First-principles data

Task: estimate the GLLB-SC result for ordered Cd0.75Zn0.25Te (Cm, #8).
Answer: calculated smallest direct gap 1.529 eV

Q: What does DFT-LDA give for a (1 1 0) slab of AlB2P3 (Cmc21, #36) (slab thickness = 5.2 Å)?
A: The calculated smallest direct gap is 1.131 eV.